When Fe1 Ti2 V3 [R-3m] is calculated with r²SCAN, the volume per atom is 14.0 Å³/atom.
When Ag2 N1 Sr4 [I4/mmm] is calculated with PBEsol, the elastic stiffness c33 is 55.63 GPa, the elastic stiffness c44 is 9.41 GPa, the Hill-averaged Poisson ratio is 0.303, the longitudinal acoustic velocity (polycrystalline average) is 3.417 km/s, the shear sound speed (polycrystalline) is 1.816 km/s and the Debye characteristic temperature from elastic data is 195.1 K.